Simulation summary

MnCoPd6 (P4/mmm, tetragonal); r2SCAN; atomic volume 14.6 Å3/atom